With PBE, we obtain for Cs6MgP2Te (R-3m) a formation energy of -0.5 eV per atom.
With r²SCAN, we obtain for V2CrO7 (C2) a volume of 13 Å³ per atom.